- orthorhombic PdPtMg2 [Cmmm]: r²SCAN ΔHf -0.83 eV per atom
- tetragonal Ni2SrP2 [I4/mmm], (1 0 0) face, 15.6 Å film: r²SCAN-L vacuum work function 3.94 eV
- rhombohedral In2NbTa2Se6 [R32]: MACE-MPA-0 (machine-learned potential) ΔHf -0.71 eV per atom
- tetragonal Ni4LaGe2 [I4/mcm], (1 0 1) face, 13.1 Å film: HSE06 electronic density of states near the Fermi level (within about 0.2 eV) 0.446 states/eV per atom